First-principles data

1. AgCd2InS4 (Cm, no. 8), Sb-on-Cd substitution (Sb_Cd) (site 2 of 2), 1 of 8 replaced: hybrid DFT (HSE06) (remark: doubtful: the run may have ended in a false, metastable or unconverged electronic or spin state) calculated maximum bandgap in the neighbourhood of the Fermi energy 1.423 eV
2. Cs4HCl2Br (P2/m, no. 10), neutral Cs vacancy (V_Cs) (next to 1 Br, 3 Cl and 2 H), 32-atom simulation cell: hybrid DFT (HSE06) calculated maximum bandgap in the neighbourhood of the Fermi energy 3.939 eV, calculated energy separation between the highest filled and lowest empty states 0.000 eV, total spin moment per cell 1 μB, largest local spin magnetic moment μ_spin 0.349 μB
3. YPSe (Cm, no. 8), C-on-P substitution (C_P) (site 1 of 2), 1 of 10 replaced: hybrid DFT (HSE06) calculated maximum bandgap in the neighbourhood of the Fermi energy 0.249 eV, calculated energy separation between the highest filled and lowest empty states 0.000 eV
4. BaO (P42/mnm): hybrid DFT (HSE06) calculated maximum bandgap in the neighbourhood of the Fermi energy 2.865 eV, calculated energy separation between the highest filled and lowest empty states 2.865 eV; vs measured: BaO (Fm-3m): band gap = 4.2 eV (single crystal)